Simulation summary

The (015) surface of HfNb2Mo (space group Immm) was studied in DFT-r2SCAN, where its E$_{vac}$ − E$_F$ equals 3.9 eV.